DFT results

## Ni2CoSr (No. 166)
r2SCAN results
magnetic moment: 0.00 μB per atom

## BiGd3Pb4O14 (No. 166)
r2SCAN results
magnetic moment: 0.32 μB per atom